Q: What does ωB97M-V/SMD//B3LYP-D4 give for the aqueous cleavage of the Al-O bond of Al(OH)2(H2O)-OSi(OH)3 (a cluster model of a silicate of Al) by HF2⁻ with NH4⁺ (3 more waters included explicitly, 1 mol dm⁻³ etchant with its components already associated, metal first takes up the new ligand) (remark: this method missed its lab check; includes the metal's uptake of water; the metal may hold too few waters; forms with a further bridge, which can be much lower, were left out)?
A: The Gibbs energy of the reactant complex relative to the separated reactants (25 °C) is -15.2 kJ/mol, the Gibbs energy of the first transition state relative to the separated reactants (Al-F forms and H transfer, 25 °C) is 4.6 kJ/mol, the Gibbs energy of the first intermediate relative to the separated reactants (with the bond whole and a new group other than water on the metal, 25 °C) is -47.4 kJ/mol, the Gibbs energy of the second transition state relative to the separated reactants (Al-F forms, 25 °C) is -25.3 kJ/mol, the Gibbs energy of the second intermediate relative to the separated reactants (with the bond whole and a new group other than water on the metal, 25 °C) is -84.7 kJ/mol and the Gibbs energy of the third transition state relative to the separated reactants (H transfer, 25 °C) is -27.1 kJ/mol.

Q: What does ωB97M-V/SMD//B3LYP-D4 with no outer waters give for the electrode reaction [SnCl(OH)₄(H₂O)]⁻ + 2 H⁺ + 2 e⁻ = [SnCl(OH)₂]⁻ + 3 H₂O in water (remark: this method missed its lab check; the method's mean absolute error on like measurements is 0.49 V)?
A: The standard reduction potential vs SHE is 0.31 V.